MgAl2B6, (10-10) slab, ~14 Å thick ({11-20} of the parent hexagonal lattice); r²SCAN; average DOS within approximately ±0.2 eV of the Fermi level: 0.147 states/eV per atom
YbPb3 [Pm-3m], (111) surface, 11.1 Å film; PBEsol (remark: doubtful); average DOS within approximately ±0.2 eV of the Fermi level: 0.754 states/eV per atom